First-principles data

When AgGa2ZrO6 [P2/m] is calculated with r²SCAN, the formation energy per atom is -2.06 eV/atom.
We ran r²SCAN on VMoP2 [P-6m2] and found that its formation energy per atom is -0.79 eV/atom.
We ran r²SCAN on BeMoO3 [P2_1] and found that its formation energy per atom is -2.42 eV/atom.
When Y2SbO5 [P-1] is calculated with r2SCAN+rVV10, the formation energy per atom is -3.07 eV/atom.